Calculated properties

ZrSi2 (space group Cmcm), interstitial O | PBEsol + defect scattering theory (remark: not checked against measurements) | residual resistivity in the dilute limit (averaged over directions): 27.8 μΩ cm per at.%
Si2 W1 (space group I4/mmm, No. 139), off-center N_Si | RPBE + defect scattering theory (remark: not checked against measurements; only the initial slope, as a whole at.% may add far less; may not be converged with the cell's size) | residual resistivity in the dilute limit (averaged over directions): 18.8 μΩ cm per at.%